DFT results

Compound  Space group  Case  Functional  Remark  Result
corundum-type indium sulfide  -  (10-10) plane strained biaxially by -1%  PET-OMat-S+D3(BJ) (machine-learned potential)  -  energy relative to the unstrained cell 1.447 meV/atom; mean in-plane stress, positive in tension -1.047 GPa
BiSbS2  P3m1  +3.6% biaxial strain in the (0001) plane  PET-OMat-S+D3(BJ) (machine-learned potential)  -  energy relative to the unstrained cell 14.32 meV/atom; mean in-plane stress, positive in tension 2.391 GPa
TaNbMoP3  Amm2  -1% [100] uniaxial strain  PET-MAD-S 1.6 (machine-learned potential)  -  energy relative to the unstrained cell 1.405 meV/atom; uniaxial stress, positive in tension -2.914 GPa
cesium aluminate  Fd-3m  +2% equibiaxial strain in (001), other strain components zero  DFT-PBEsol  -  energy relative to the unstrained cell 7.953 meV/atom; mean in-plane stress, positive in tension 3.884 GPa
PdNi3Si4  Pm  +2% biaxial strain in the (100) plane  DFT-PBE  doubtful  energy relative to the unstrained cell 6.099 meV/atom
ordered Hf0.25Zr0.5Ti0.25O2  Cm  -1.2% [100] uniaxial strain  DFT-PBEsol  -  energy relative to the unstrained cell 0.644 meV/atom; uniaxial stress, positive in tension -1.176 GPa
ordered InP0.2As0.8  I-4  (001) plane strained biaxially by +2%  PBE+D3(BJ)  -  energy relative to the unstrained cell 4.713 meV/atom; mean in-plane stress, positive in tension 1.335 GPa
ordered Mg0.2Cd0.8Se0.4Te0.6  I-4m2  +1.5% [110] uniaxial strain  PET-OMAD-S (machine-learned potential)  -  energy relative to the unstrained cell 0.577 meV/atom; uniaxial stress, positive in tension 0.395 GPa
delafossite AgTaN2  R-3m  +0.5% biaxial strain in the (11-20) plane  PET-MAD-S 1.6 (machine-learned potential)  -  energy relative to the unstrained cell 0.845 meV/atom; mean in-plane stress, positive in tension 2.008 GPa
ordered Sn0.5Ge0.5O2  Cmmm  (001) plane strained biaxially by +1%  PET-MAD-S 1.6 (machine-learned potential)  -  energy relative to the unstrained cell 2.357 meV/atom; mean in-plane stress, positive in tension 3.469 GPa
Ge9C  Cm  (010) plane strained biaxially by +3%  DFT-PBEsol  doubtful  energy relative to the unstrained cell 19.21 meV/atom
WSeTe  -  atomically thin sheet, uniaxial Δa/a0 = -0.5%, with a the shortest lattice vector  DFT-r2SCAN  -  energy relative to the unstrained cell 0.284 meV/atom; uniaxial stress, positive in tension -0.546 N/m
SnPbSi6  R3m  -1.5% biaxial strain in the (0001) plane  DFT-PBE  -  energy relative to the unstrained cell 5.481 meV/atom; mean in-plane stress, positive in tension -2.447 GPa
ordered Cs0.25Rb0.75H  Pm-3m  -0.75% [110] uniaxial strain  DFT-PBEsol  -  energy relative to the unstrained cell 0.115 meV/atom; uniaxial stress, positive in tension -0.142 GPa
MnCd3  P4/mmm  +1.5% shear strain between [100] and [001]  MACE-MPA-0 (machine-learned potential)  doubtful: it relaxed to a cell whose proportions differ from the given one's by over 8%  energy relative to the unstrained cell 0.387 meV/atom; shear stress 0.415 GPa
beta-ReCl4  P2/c  +2% uniaxial strain along [001], other dimensions held  PBE+D3(BJ)  -  energy relative to the unstrained cell 0.235 meV/atom; uniaxial stress, positive in tension 0.366 GPa